First-principles data

When a vanadium substitutional on Mg in MgO is calculated with DD-RSH-CAM (remark: this method missed its lab check on levels), the 300 K emission peak width (FWHM) for capture of a VBM hole by the 0 charge state is 0.81 eV.
When Ni_Zr in ZrO2 [P42/nmc] is calculated with hybrid DFT (HSE06) (remark: this method missed its lab check on levels), the full width at half maximum of the emission band at 300 K for electron capture at charge -1 is 0.71 eV.
We ran DD-RSH-CAM on Ru_Al in ordered Sc0.125Al0.875N [Cm] (ordered-alloy cell, site 2a, N coordination number 4, mean interatomic distance to these N atoms 1.91 Å) and found that its 300 K emission peak width (FWHM) for capture of a VBM hole by the 0 charge state is 0.64 eV.
When a vanadium substitutional on Y in cubic Y2O3 (Wyckoff position 24d, coordinated by 6 O at an average distance of 2.28 Å) is calculated with DD-RSH-CAM (remark: this method missed its lab check on levels), the full width at half maximum of the emission band at 300 K for electron capture at charge +1 is 0.89 eV.
When Au_Zn in ZnSe is calculated with hybrid DFT (HSE06) (remark: a charge may not be stable), the full width at half maximum of the emission band at 300 K for electron capture at charge 0 is 0.25 eV.
When Re_C in 4H-SiC (site 2a, first coordination shell 4 × Si, average site–Si distance 1.89 Å) is calculated with DD-RSH-CAM, the 300 K emission peak width (FWHM) for capture of a VBM hole by the 0 charge state is 0.42 eV.
We ran hybrid DFT (HSE06) on Ru_Be in bromellite (BeO) and found that its 300 K emission peak width (FWHM) for capture of a VBM hole by the -1 charge state is 0.86 eV.
We ran hybrid DFT (HSE06) on P_B in h-BN [P63/mmc] and found that its full width at half maximum of the emission band at 300 K for electron capture at charge +1 is 0.77 eV.
We ran DD-RSH-CAM on Nb_Hf in monoclinic HfO2 (remark: this method missed its lab check on levels) and found that its 300 K emission peak width (FWHM) for capture of a VBM hole by the 0 charge state is 0.70 eV.
When interstitial W in zinc-blende GaAs [F-43m] is calculated with DD-RSH-CAM (remark: a lower state may be missing; this method missed its lab check on levels), the 300 K emission peak width (FWHM) for capture of a VBM hole by the 0 charge state is 0.23 eV.
We ran DD-RSH-CAM on Ru_Ti in rutile TiO2 and found that its full width at half maximum of the emission band at 300 K for electron capture at charge +1 is 0.67 eV.
We ran hybrid DFT (HSE06) on Cr_Hf in ordered Hf0.5Zr0.5O2 [P21] (alloy with an ordered atomic arrangement) (remark: this method missed its lab check on levels) and found that its full width at half maximum of the emission band at 300 K for electron capture at charge 0 is 0.78 eV.